## ThMnGe in P4/nmm
r²SCAN results
density: 9.21 g/cm³
decomposition energy ΔEd (compound minus competing phases): 33 meV/atom
cohesive energy per atom: 4.92 eV/atom
N(EF): 0.32 per eV per atom

## K2Mn2MoN4 in P42/nnm
r²SCAN results
density: 3.52 g/cm³
cohesive energy per atom: 4.04 eV/atom

## wolframite-type GaTaO4 in P2/c
an optimally tuned hybrid (PBE-based, with a spin-orbit correction) results
computed smallest vertical gap minus fundamental gap at the optimally tuned hybrid level: 0.21 eV

## ZnBe3ReN5 in Cc
GW (G0W0@r2SCAN) results
computed E_gap: 2.79 eV